DFT results

1. Al2Cu (No. 164), -2% biaxial strain in the (0001) plane: DFT-LDA DOS within ~0.2 eV of EF 0.210 states/eV per atom, average vF 11.11 10⁵ m/s, total energy per atom referenced to zero strain 7.530 meV atom⁻¹, avg. in-plane stress (+ = tension) -4.169 GPa
2. Li2AgTl (No. 225): r2SCAN meta-GGA DOS within ~0.2 eV of EF 0.295 states/eV per atom, average vF 11.31 10⁵ m/s
3. FeCoNiSi6 (No. 44): GGA-PBE DOS within ~0.2 eV of EF 0.394 states/eV per atom
4. CuZnO2 (P3m1): SCAN DOS within ~0.2 eV of EF 0.670 states/eV per atom, average vF 2.144 10⁵ m/s